Formula & Space group & Functional & Result \\
\hline
Sn$_{5}$SbAs$_{4}$ & R-3m, rhombohedral & r²SCAN & lowest plasma frequency of any direction 7.18 eV; highest plasma frequency of any direction 7.20 eV; plasma frequency along a 7.20 eV; plasma frequency along b 7.20 eV; plasma frequency along c 7.18 eV; root-mean-square Fermi velocity 11.50 10⁵ m/s \\
La5Rh3 & I-4 & r²SCAN & lowest plasma frequency of any direction 0.80 eV; highest plasma frequency of any direction 1.16 eV; resistivity times mean free path 64.6 10⁻¹⁶ Ω m²; resistivity times mean free path, along the best axis 55.4 10⁻¹⁶ Ω m²; resistivity times mean free path, along the worst axis 96.4 10⁻¹⁶ Ω m²; Fermi velocity 1.30 10⁵ m/s \\
Hf$_{2}$Al$_{5}$Si (hafnium aluminum silicide) & P-4m2, tetragonal & r²SCAN & lowest plasma frequency of any direction 2.87 eV; highest plasma frequency of any direction 3.75 eV; plasma frequency along a 3.75 eV; plasma frequency along b 3.75 eV; plasma frequency along c 2.87 eV; root-mean-square Fermi velocity 6.72 10⁵ m/s \\
AlTi4Si2N8 & R3m & r²SCAN & lowest plasma frequency of any direction 0.06 eV; highest plasma frequency of any direction 4.46 eV; plasma frequency along a 4.46 eV; plasma frequency along b 4.46 eV; plasma frequency along c 0.06 eV; root-mean-square Fermi velocity 4.94 10⁵ m/s \\
Rh$_{2}$Si (rhodium silicide) & Fm-3m, cubic & r²SCAN & lowest plasma frequency of any direction 7.89 eV; highest plasma frequency of any direction 7.89 eV; root-mean-square Fermi velocity 7.85 10⁵ m/s; resistivity times mean free path 6.4 10⁻¹⁶ Ω m²; resistivity times mean free path, along the best axis 6.4 10⁻¹⁶ Ω m²; resistivity times mean free path, along the worst axis 6.4 10⁻¹⁶ Ω m² \\